DFT results

r²SCAN+rVV10 predicts that OH-terminated amorphous InGaZnO4 (restructured, HCl uptake of 6.9 molecules nm⁻²) (1.16 nm² cell) (remark: a rebuilt layer, which a real surface needn't reach; one patch of a glass that a learned potential made) has a ⟨q_Bader⟩ before modification, surface Ga sites taking up 1 added Cl of 1.92 e, an avg. Bader partial charge, surface Ga carrying 1 added Cl, after modification of 1.89 e, a mean Ga–O back-bond length before modification, for back bonds that stay intact, surface Ga bonded to 1 of the added Cl of 1.843 angstrom and a mean d(Ga–O) of intact back bonds, post-modification, surface Ga with 1 added Cl of 1.860 angstrom.
rev-vdW-DF2 gives VBr2 [C2/m] (remark: not checked against measurements; open d shells are described poorly without a U) an E_form (from solid V and Br₂ gas) of -1.06 eV per atom.
ωB97X-D3(BJ) predicts that the transition state for gas-phase ligand exchange between MoO2Br2 and Si2H6 to give MoH(O)2Br and SiH3SiH2Br (singlet path) has a breaking molybdenum–bromine bond distance of 2.63 angstrom, a breaking-bond Mo-Br MBO of 0.60, a breaking silicon–hydrogen bond distance of 1.74 angstrom, a breaking-bond Si-H MBO of 0.37, a forming Mo–H bond length of 1.77 angstrom and a Mayer bond order of the developing molybdenum–hydrogen bond of 0.52.
RPBE on r²SCAN geometries predicts that vacancy-mediated migration of Ru in hexagonal HfB2 [P6/mmm] (on Hf's site, paired with a vacancy of Hf) (remark: not checked against measurements; a lower path may be missing; activation energies built on it missed their lab check) has a migration barrier within the (001) plane of 5.22 eV and a highest transition-state energy among the impurity hops, referenced to the ground-state impurity–vacancy complex of 3.77 eV.